Y2RuCo (Fm-3m), (110) surface, 7.1 Å film by DFT-PBEsol => surface energy per unit area 1.7 J/m²
SeTeU (110) (Pnma, orthorhombic), 3.7 Å film by PBEsol+SOC => surface energy per unit area 0.6 J/m²
Nb3AsP2 (Fdd2), (100) surface, 4.8 Å film by PET-OMat-S (machine-learned potential) => surface energy per unit area 1.8 J/m²
rock-salt CrN (001) (Fm-3m, cubic), 6.1 Å film by DFT-PBEsol (remark: not the ground state) => surface energy per unit area 0.9 J/m²
Ti2Mo3 intermetallic (C2/m, monoclinic), (100) surface plane, 6.3 Å film by PET-OMAD-S (machine-learned potential) => surface energy per unit area 2.3 J/m²
K2Sn3Te5 (C2/m), (100) surface, 6.8 Å film by BEEF-vdW (remark: doubtful: it includes the strain energy of another functional's geometry) => surface energy per unit area 0.2 J/m²
Pt5Zn2Al intermetallic (Pbam, orthorhombic), (100) surface plane, 8.1 Å film by r2SCAN+SOC (remark: doubtful: it includes the strain energy of another functional's geometry) => surface energy per unit area 2.0 J/m²
RhZn8 intermetallic (I4/mmm, tetragonal), (100) surface plane, 8.2 Å film by DFT (LDA) (remark: doubtful: it includes the strain energy of another functional's geometry) => surface energy per unit area 1.4 J/m²
Cr2RhN (chromium rhodium nitride) (R3m, rhombohedral), (11-20) surface plane, 5.4 Å film by DFT-HSE06 (remark: doubtful: it includes the strain energy of another functional's geometry) => surface energy per unit area 2.3 J/m²
Ti3CoSi2 (titanium cobalt silicide) (Pnnm, orthorhombic), (001) surface plane, 11.2 Å film by SevenNet-l3i5 (machine-learned potential) => surface energy per unit area 2.3 J/m²
Cd2S3SeZn2 (11-20) (R3m, rhombohedral), 6.0 Å film by DFT-r2SCAN => surface energy per unit area 0.5 J/m²
Pb3Sn2S3Se2 (I4mm), (110) surface, 5.9 Å film by PET-MAD-S 1.6 (machine-learned potential) => surface energy per unit area 0.1 J/m²
W2RuPt intermetallic (I4/mmm, tetragonal), (100) surface plane, 7.8 Å film by DFT-HSE06 (remark: doubtful: it includes the strain energy of another functional's geometry) => surface energy per unit area 3.6 J/m²
Hf2Ta3VC6 (hafnium tantalum vanadium carbide) (C2/m, monoclinic), (100) surface plane, 9.4 Å film by DFT-r2SCAN => surface energy per unit area 3.7 J/m²
Sc4GaAlN2 (P-6m2), (11-20) surface, 8.0 Å film by DFT (LDA) (remark: doubtful: it includes the strain energy of another functional's geometry) => surface energy per unit area 1.7 J/m²
Mg4Au3In (R-3m), (10-10) surface, 4.1 Å film by DFT-PBEsol => surface energy per unit area 1.0 J/m²